Simulation summary

According to rev-vdW-DF2, SiH2(ads) → SiH(ads) + H(ads) on the Ni(111) surface (remark: not checked against measurements) has a reaction energy for separately adsorbed reactants and products of -0.33 eV.
According to RPBE//rev-vdW-DF2, the reaction CH* → C* + H* on Ni/Si-terminated NiSi(111) precovered with 7.8 Si per nm² (slab area 1.16 × 10⁻¹⁴ cm² per cell) (remark: not checked against measurements; the surface itself rearranges) has a reaction energy for separately adsorbed reactants and products of 0.62 eV.